Calculated properties

C5Si3 (space group Cm) by DFT (r2SCAN) => ⟨d$_{NN}$⟩ (C site, 4-fold coordination) 1.789 Å
C$_{3}$Ge$_{4}$Sn$_{5}$ (space group Cm) by DFT (r2SCAN) => ⟨d$_{NN}$⟩ (C site, 4-fold coordination) 2.016 Å